First-principles data

crystal & space group & theory & remark & result & lab value \\
\hline
Cs$_2$TiO$_3$ (cesium metatitanate) & Cmcm, #63 & DFT (r2SCAN) & - & nearest neighbours (Ti–O) 1.77 Å; nearest neighbours (Cs–O) 2.94 Å & - \\
Heusler ScPd$_2$In & - & DFT (r2SCAN) & - & wavelength (dip in reflectance) 560 nm; reflectance (dip in reflectance) 30 % & - \\
CaMg$_2$Ag$_3$ & P4/mmm, #123 & DFT (r2SCAN) & - & formation energy -0.21 eV/atom & - \\
SrCu$_2$Sb$_2$ & C2/m, #12 & DFT (r2SCAN) & - & mean Bader basin volume (Sr) 19.7 Å³; mean Bader basin volume (Cu) 16.3 Å³; mean Bader basin volume (Sb) 30.6 Å³ & - \\
Rh$_3$H$_8$ & Pm-3m, #221 & DFT (r2SCAN) & - & reflectance (450 nm) 42 %; reflectance (550 nm) 51 %; reflectance (633 nm) 57 %; reflectance (650 nm) 62 % & - \\
NaRhSi$_2$O$_6$ & C2/c, #15 & DFT (r2SCAN) & - & energy above hull 11 meV/atom; cohesive energy 5.64 eV/atom; density 4.30 g/cm³ & - \\
CsTl$_3$Se$_2$ & C2/m, #12 & r2SCAN+rVV10 & - & electron mass (at 7° from c) 0.31 m_e; electron mass (at 7° from the normal to the bc plane) 0.49 m_e; electron mass (along b) 0.51 m_e & - \\
YPd$_3$ & P6$_3$/mmc, #194 & DFT (r2SCAN) & metallic, and in good metals electrons carry most of the heat & bulk over shear modulus 2.90; longitudinal sound speed 4.49 km/s; transverse sound speed 2.18 km/s; mean sound speed 2.45 km/s; Debye temperature 282 K; minimum lattice thermal conductivity 0.74 W/(m K) & YPd3 (Pm-3m): Debye temperature 312 K (polycrystal, calorimetric, low-temperature specific heat) \\